DFT results

Formula  Symmetry  System  Theory  Remark  Surface energy [J/m2]
rhombohedral Ti3Co4Zn  R-3m  (01-18)-oriented surface  r²SCAN  -  2.4
LaGa2H2  P-3m1  (0001) surface  r²SCAN  -  0.6
cubic Tm4NiAl  F-43m  (331)-oriented surface, spin-restricted  r²SCAN  -  1.3
cubic Bi3In5O12  Ia-3d  (100)-oriented surface  r²SCAN  may be polar  0.9
monoclinic Fe5Co4Ge  C2/m  (201)-oriented surface  r²SCAN  -  2.4
orthorhombic ScHf3  Cmcm  (100)-oriented surface  r²SCAN  -  1.9
tetragonal Zr2Co2Pb  P4/mbm  (201)-oriented surface  r²SCAN  -  1.6
monoclinic LiCa3Ga3  C2/m  (10-1)-oriented surface  r²SCAN  -  0.7
monoclinic rubidium ozonide  P2_1/c  (10-1)-oriented surface  r²SCAN  -  0.2
rhombohedral lead metaniobate  R3m  (11-20)-oriented surface  r²SCAN  -  0.9
trigonal InSiO3  P-31m  (0001)-oriented surface  r²SCAN  -  1.3
hexagonal ErPdIn  P-62m  (30-32)-oriented surface  r²SCAN  -  1.2
monoclinic Sr2ScSbO6  P2_1/c  (001)-oriented surface  r2SCAN+rVV10  -  1.5
orthorhombic BaZrTe3  Pnma  (110)-oriented surface  r²SCAN  -  0.4
orthorhombic Na2HgPb  Cmcm  (112)-oriented surface  r2SCAN+rVV10  -  0.5
pseudowollastonite-type strontium metasilicate  -  (110)-oriented surface  r2SCAN+rVV10  -  1.0
hexagonal Fe3GaSi2  P6/mmm  (10-10)-oriented surface  r²SCAN  -  1.8
hexagonal SrCuGe  P-6m2  (0001)-oriented surface  r²SCAN  -  1.1
orthorhombic NbPd2  Immm  (013)-oriented surface  r²SCAN  -  2.1
hexagonal RbY3S4  P6_3/mmc  (0001)-oriented surface  r²SCAN  -  0.5
triclinic Sr3Al3N5  P-1  (100)-oriented surface  r²SCAN  -  1.0
orthorhombic NaCu2O2  Pnma  (001)-oriented surface  r2SCAN+rVV10  -  0.5
cubic ReNi7  Fm-3m  (100)-oriented surface  r²SCAN  -  2.6
rhombohedral SrSn3Te4  R-3m  (01-18)-oriented surface  r2SCAN+rVV10  -  0.3